[HSE06 on r2SCAN geometries] a-InGaZnO4 model prepared by cooling at 3 K/ps, O atom (bonded to 1 Ga and 2 Zn; 3.35 Å from the defect) at interstitial H (charge -1; as a hydroxyl; nearest metals Ga at 2.5 Å, Zn at 2.5 Å, In at 2.6 Å, In at 2.6 Å and Zn at 3.3 Å) (remark: such values missed their lab check; a learned potential made the glass; it may ionize in a larger cell; metals trap two of the electrons, and in HSE06 such forms are almost never as stable as charge +1): ¹⁷O quadrupolar coupling constant C_Q = 3.31 MHz
[rev-vdW-DF2//r2SCAN+rVV10] amorphous SiO2 surface bearing 4.1 OH groups per nm², reaction Ru(tmm)(CO)3 → Ru(tmm)(CO)2* + CO (Ru(tmm)(CO)3 = tricarbonyl(trimethylenemethane)ruthenium) at a full inhibitor layer of (tert-butyl)(dimethylamino)dimethylsilane (bound by SiMe2(tBu)(NMe2) + H* → SiC6H15* + C2H7N; 2.1 per nm²), less one molecule per cell,, 1.45 nm² of surface per supercell (remark: not checked against measurements; one patch of a glass that a learned potential made; the slab has a lower form): transition-state energy referenced to the reactants at infinite separation = 1.27 eV, transition-state energy relative to the adsorbed state = 1.83 eV, ΔE‡ shift of the TS level by the inhibitor (inhibited − uninhibited, best site on each) = 0.19 eV, reaction energy with the products still adsorbed, referenced to the separated reactants = 1.10 eV, reaction energy from the separated reactants to the separated products = 1.27 eV